According to r²SCAN, NaLiS2(010) surface (C2/m, monoclinic) (thickness t = 11.4 Å) has an ionization energy of 4.95 eV.

According to HSE06@PBE, PbCdSTe(11-20) surface (R3m, rhombohedral) (thickness t = 8.5 Å) has an ionization energy of 5.69 eV.

At the optB88-vdW level, NaBiS2(11-20) surface (R-3m, rhombohedral) (thickness t = 6.1 Å) shows an ionization energy of 4.55 eV.

As measured, Bi2O2Se (I4/mmm) has an ionisation energy of 5.1 eV (n-type, valence band level). According to GGA-PBE, Bi2O2Se(101) surface (I4/mmm, tetragonal) (thickness t = 3.7 Å) has an ionization energy of 5.14 eV.

At the r²SCAN level, Zn2SSe(10-10) surface (P6_3mc, hexagonal) (thickness t = 10.3 Å) shows an ionization energy of 5.85 eV.

According to r²SCAN, theta-Al2O3(100) surface (thickness t = 5.8 Å) has an ionization energy of 7.31 eV.

Measurements on GaAs (F-43m) find an ionisation energy of 5.56 eV. At the HSE06@PBE level, the (11-20) surface of wurtzite GaAs (P63mc) (8.0 Å film) shows an ionization energy of 5.53 eV.

According to SCAN, Al2NP(11-20) surface (P3m1, trigonal) (thickness t = 8.7 Å) has an ionization energy of 5.29 eV.

According to HSE06@PBE, the (100) surface of SiGeN2O (P21) (19.1 Å film) has an ionization energy of 7.73 eV.

According to r²SCAN+D3(BJ), a sheet of SiH (P-3m1) (2 layers) has an ionization energy of 5.29 eV.

According to GGA-PBEsol, hexagonal-diamond Ge(11-20) surface (H-capped slab of thickness 6.0 Å) has an ionization energy of 4.96 eV.

At the HSE06@PBE level, a 2D sheet of BiAsSeTe2 (R3m, rhombohedral) (1 layer thick) (remark: doubtful) shows an ionization energy of 5.41 eV.

At the rev-vdW-DF2 level, a sheet of Ge2BiSb3Te8 (Pm) (1 layer) (remark: doubtful) shows an ionization energy of 5.34 eV.

At the GGA-PBE level, a (110) slab of SiO2 (around 12 Å in thickness) shows an ionization energy of 7.98 eV.

According to HSE, zinc blende CdO(110) surface (thickness t = 5.5 Å) has an ionization energy of 6.43 eV.

At the vdW-DF-cx level, CsGaSe3(010) surface (P2_1/c, monoclinic) (thickness t = 19.2 Å) shows an ionization energy of 4.10 eV.